Computed values

HfRhPt2 in P4/mmm by r2SCAN → states at Fermi level with spin-orbit coupling 0.72 per eV per atom, cohesive energy with spin-orbit coupling 6.46 eV/atom
Nb$_2$AuGa in No. 123 by r2SCAN → states at Fermi level with spin-orbit coupling 0.61 per eV per atom
SrTaGe$_3$ in No. 194 by r2SCAN → states at Fermi level with spin-orbit coupling 0.24 per eV per atom
AgAu$_2$GaTe$_4$ in No. 121 by r2SCAN+rVV10 → states at Fermi level with spin-orbit coupling 0.54 per eV per atom
Ca2Y2Pt3 in R-3m by r2SCAN → states at Fermi level with spin-orbit coupling 0.64 per eV per atom, cohesive energy with spin-orbit coupling 5.01 eV/atom
Hf4GaC2Sb in P-6m2 by r2SCAN → states at Fermi level with spin-orbit coupling 0.36 per eV per atom
CaLaAuSn in No. 216 by r2SCAN → states at Fermi level with spin-orbit coupling 0.14 per eV per atom
Ta$_3$NbC in No. 12 by r2SCAN → states at Fermi level with spin-orbit coupling 0.61 per eV per atom, cohesive energy with spin-orbit coupling 7.64 eV/atom
AgPtO$_3$ in No. 148 by r2SCAN → states at Fermi level with spin-orbit coupling 0.44 per eV per atom
MnCuAu in No. 107 by r2SCAN → states at Fermi level with spin-orbit coupling 0.27 per eV per atom
Cu$_6$AuZn$_2$ in No. 12 by r2SCAN → states at Fermi level with spin-orbit coupling 0.27 per eV per atom
TiNbPtAl in No. 47 by r2SCAN → states at Fermi level with spin-orbit coupling 0.65 per eV per atom, cohesive energy with spin-orbit coupling 5.62 eV/atom
TiPt$_8$Cu$_2$ in No. 12 by r2SCAN → states at Fermi level with spin-orbit coupling 0.75 per eV per atom, cohesive energy with spin-orbit coupling 5.26 eV/atom
MgZrRhIr in F-43m by r2SCAN → states at Fermi level with spin-orbit coupling 0.15 per eV per atom, cohesive energy with spin-orbit coupling 5.58 eV/atom
HfCoSn in No. 216 by r2SCAN → states at Fermi level with spin-orbit coupling 1.24 per eV per atom
Ti$_3$NbSn$_2$ in No. 164 by r2SCAN → states at Fermi level with spin-orbit coupling 0.54 per eV per atom